DFT results

Crystal & Space group & System & Method & Remark & Defect formation energy [eV] \\
\hline
tetragonal InAlSb$_2$ & No. 115 & In$_\text{Al}^{0}$ center, 32-atom supercell, referenced to the pure elements & PBEsol & - & 0.1 \\
Cd4Zn4STe7 & P1 & neutral Zn vacancy (site 2 of 4), 32-atom cell, from the pure elements & PBE & - & 2.1 \\
orthorhombic Hf$_3$ZrO$_8$ & No. 38 & Zr$_\text{i}^{0}$ center, 24-atom supercell, referenced to the pure elements & PBEsol & doubtful: it includes the strain energy of another functional's geometry & 2.9 \\
cristobalite-type boron arsenate & No. 82 & V$_\text{As}^{0}$ center, 30-atom supercell, referenced to the pure elements & PBEsol+D3(BJ) & doubtful: it includes the strain energy of another functional's geometry & 8.1 \\
trigonal Mg$_3$Cd$_3$S$_5$Se & No. 156 & Se$_\text{S}^{0}$ center (site 2 of 5), 36-atom supercell, referenced to the pure elements & MACE-MPA-0+D3(BJ) (machine-learned potential) & - & 0.4 \\
hexagonal La$_8$Te & No. 189 & V$_\text{La}^{0}$ center (13-fold site), Te-rich case, periodic cell with 27 atoms & PBE & doubtful: it includes the strain energy of another functional's geometry & 0.7 \\
monoclinic LuAl$_3$O$_6$ & No. 8 & V$_\text{O}^{0}$ center (site 3 of 6), 30-atom supercell, referenced to the pure elements & MACE-MPA-0+D3(BJ) (machine-learned potential) & - & 7.9 \\
orthorhombic LaSc$_3$N$_4$ & No. 65 & V$_\text{La}^{0}$ center, 32-atom supercell, referenced to the pure elements & MACE-MPA-0+D3(BJ) (machine-learned potential) & - & 6.0 \\
hexagonal MgGa$_3$ & No. 194 & Mg$_\text{Ga}^{0}$ center, Mg-rich case, periodic cell with 24 atoms & LDA & doubtful: it includes the strain energy of another functional's geometry & -0.4 \\
monoclinic Sc$_5$AlN$_6$ & No. 10 & V$_\text{N}^{0}$ center (site 3 of 4), 24-atom supercell, referenced to the pure elements & MACE-MPA-0 (machine-learned potential) & - & 3.4 \\
trigonal Zn$_6$Te$_5$Se & No. 157 & V$_\text{Te}^{0}$ center (site 1 of 2), 36-atom supercell, referenced to the pure elements & PBEsol & - & 3.1 \\
SnGeSe4 & P-3m1 & neutral Se-on-Ge antisite, 24-atom cell, from the pure elements & r2SCAN+D3(BJ) & - & 1.0 \\